Calculated properties

We ran DFT (PBEsol) on randomly placed P atoms on Si sites in cobalt disilicide (No. 225) (4% of Si sites, equivalent to 2.9 per 100 total lattice sites) and found that its typical d_NN(P–P) is 4.15 Å, its typical nearest-neighbor distance from P to Co is 2.23 Å, its typical nearest-neighbor distance from P to Si is 2.66 Å, its typical d_NN(Co–Co) is 3.73 Å, its typical nearest-neighbor distance from Co to Si is 2.29 Å and its typical d_NN(Si–Si) is 2.63 Å.

We ran DFT (PBEsol) on randomly placed P atoms on Ir sites in Ir (Fm-3m) (2.9 per 100 lattice sites) and found that its typical d_NN(P–P) is 4.56 Å, its typical nearest-neighbor distance from P to Ir is 2.42 Å and its typical d_NN(Ir–Ir) is 2.69 Å.

When randomly placed P atoms on W sites in wolfram (No. 229) (defect-to-lattice-site ratio 12.0:100) is calculated with DFT (PBEsol), the typical d_NN(P–P) is 3.11 Å, the typical nearest-neighbor distance from P to W is 2.52 Å and the typical d_NN(W–W) is 2.68 Å.

We ran DFT (PBEsol) on randomly placed P atoms on Ti sites in titanium (No. 194) (defect-to-lattice-site ratio 12.0:100) (remark: the lattice partly rebuilt itself on relaxing; a cell changed shape, which a film might not allow) and found that its typical d_NN(P–P) is 3.41 Å, its typical nearest-neighbor distance from P to Ti is 2.48 Å and its typical d_NN(Ti–Ti) is 2.64 Å.